DFT results

Calculations on AlSb [F-43m, no. 216] (in shear on (111) along [1-10], other stresses relaxed) with r²SCAN yield an Al-Sb bond length (most elongated bond of this type) under a shear strain of 17.5% of 2.703 Å, an Al-Sb bond length (most elongated bond of this type) under a shear strain of 21% of 2.713 Å, an Al-Sb bond length (most elongated bond of this type) under a shear strain of 24.5% of 2.724 Å, an Al-Sb bond length (most elongated bond of this type) under a shear strain of 28% of 2.735 Å, an Al-Sb bond length (most elongated bond of this type) under a shear strain of 31.5% of 2.747 Å and an Al-Sb bond length (most elongated bond of this type) under a shear strain of 35% of 2.758 Å.